Formula; Symmetry; System; Method; Result
BaSe; Fm-3m; same cell size and shape as PbSe; DFT-PBEsol; "mean NN distance 3.051 Å; average Ba-site bond length (6 nearest neighbors) 3.051 Å"
Mg2S3SeZn2; Pm; -; DFT-PBEsol; mean atomic volume 21.7 Å³/atom
Co3FeS4; I-42m; -; rVV10; ν_H 0.255
MoNi3; Pmmm; on the lattice of MoPt3; DFT-r2SCAN; wavenumber of the lowest-lying optical phonon at the Brillouin zone centre (negative if imaginary) -65.19 cm⁻¹
Mg5O6Zn; P4/mmm; (001)-plane biaxial strain: +1%; DFT-PBEsol; "wavenumber of the lowest-lying optical phonon at the Brillouin zone centre (negative if imaginary) 122.0 cm⁻¹; average κ_L at 300 K 17.81 W m⁻¹ K⁻¹; κ_L (⊥ c, 300 K) 20.68 W m⁻¹ K⁻¹; lattice thermal conductivity in the c direction at 300 K 12.05 W m⁻¹ K⁻¹; average lattice thermal conductivity of the isotopically pure crystal at 300 K 18.52 W m⁻¹ K⁻¹"
Ge5PbSi2; Pmm2; -; DFT-PBEsol; mean atomic volume 23.9 Å³/atom
N6Nb3Ta2V; P-6m2; -; optPBE-vdW; DOS near E_F (about ±0.4 eV) 0.288 states/eV per atom
NbVW2; Fm-3m; -; r2SCAN+SOC; "DOS near E_F (about ±0.2 eV) 0.755 states/eV per atom; mean carrier speed at the Fermi energy 5.847 10⁵ m/s"